Q: What does HSE06@PBE give for a (110) film of Si2N2O (about 9 Å thick, with P for the outermost N)?
A: The calculated band gap is 2.92 eV.

Task: estimate the HSEsol result for scheelite-type NaO4I (001) (5.7 Å thick film).
Answer: electron affinity χ 5.20 eV

Task: estimate the PBE+D3(BJ) result for a nanosheet of WSSe [R3m] (2-layer-thick film) (remark: doubtful).
Answer: electron affinity χ 4.52 eV

Q: What does DFT-PBEsol give for Li substituting for Pd in Pt-Pd compound Pt3Pd2 [C2/m] (site fraction 1/12)?
A: The a is 8.653 Å, the b-axis lattice constant is 3.890 Å, the unit cell dimension c is 6.129 Å, the average nearest-neighbor distance at the 12-coordinate dopant site is 2.717 Å and the volume change per atom is -0.614 %.